DFT results

Within hybrid DFT (HSE06), Al4In2P5As (P3m1) is found to have a theoretical E_g of 1.96 eV.